Simulation summary

Compound	Case	Functional	Remark	Result
bare (0001)-oriented β-Si3N4 surface	C atom (in C5MoO5; bonded to O and Mo; one of 3 alike) of reacted Mo(CO)6 (split into C5MoO5 (on N and Si) and CO (on N and Si)), adsorbed at a surface density of 0.67 × 10¹⁴ per cm²	r²SCAN on r²SCAN+rVV10 geometries	the surface is metastable, as it has a lower form; other products may be lower	ground-state Bader charge of C 0.93 e; C Bader charge (core-hole state, incl. hole charge) 0.33 e; adsorbate Bader electron gain in the core-hole state (overstates charge transfer) 0.43; CLS_max − CLS_min for C 1s over like atoms (initial state) 0.23 eV
amorphous In-Ga-O with In:Ga = 2:1	In atom (with a share of the trapped electrons; neighbours O at 2.14, 2.24 and 2.30 Å; H at 2.10 Å; nearest metal Ga at 2.62 Å; 1.52 Å from the defect) at an O vacancy holding one H (charge -1; as H on metal; the missing O was bonded to 1 In and 2 Ga; nearest metals In at 1.5 Å, Ga at 2.1 Å, Ga at 2.1 Å, In at 3.2 Å and Ga at 3.4 Å)	r2SCAN	not checked against measurements; a learned potential made the glass; the structure isn't a minimum in HSE06; it may ionize in a larger cell; metals trap two of the electrons, and in HSE06 such forms are almost never as stable as charge +1; without the cell's charged background, about 0.2 eV higher per unit of positive charge; with the core hole its sign may differ	In 1s binding energy shift without final-state effects, relative to the In average in the defect-free film 0.29 eV; defect-induced initial-state shift in the In 1s binding energy of the same atom -0.09 eV